Simulation summary

FeIrPt6 [C2/m, monoclinic], Mn_Fe, 1-in-4 replacement
functional: PBEsol
a-axis length: 5.458 Å
b: 5.459 Å
c: 8.277 Å
mean distance between the dopant and its 12 nearest neighbours: 2.702 Å
relative change in volume per atom: 0.095 %